gaseous SbCl4, name: antimony tetrachloride by ωB97X-D3(BJ) → shortest Sb–Cl bond length (central atom to ligand) 2.291 Å, maximum centre-to-ligand Sb–Cl distance 2.394 Å, smallest chlorine–antimony–chlorine angle 99 degrees, ∠(Cl–Sb–Cl)_max 152 degrees
gaseous SbCl2(NEtMe) by PBE0-D3(BJ) → shortest Sb–Cl bond distance between the central atom and a ligand 2.350 Å, maximum Sb-Cl distance between the central atom and its ligands 2.376 Å, Sb-N internuclear separation (center-ligand) 1.985 Å, central Sb atomic charge from intrinsic atomic orbitals 1.08 e, QTAIM atomic charge q(Sb) at the central atom 1.60 e